Q: What does HSE06 give for Sc substituting for Zr next to Nb substituting for Zr in m-ZrO<sub>2</sub> (charge -1, spin 1/2, about C1 symmetry, nucleus: Nb with 7 O at 1.96 to 2.31 Å, part of the defect and with the most spin) (remark: transition-metal guests' couplings missed their lab check; much of the isotropic part may be the PAW potential's error; the PAW potential put a test molecule's isotropic part far off; the orbital term is left out, and may be large)?
A: The principal ⁹³Nb hyperfine value (smallest in size) is -26.0 MHz, the principal ⁹³Nb hyperfine value (middle in size) is -331 MHz, the principal ⁹³Nb hyperfine value (largest in size) is -381 MHz and the core-polarization part of the isotropic ⁹³Nb hyperfine coupling is -49.0 MHz.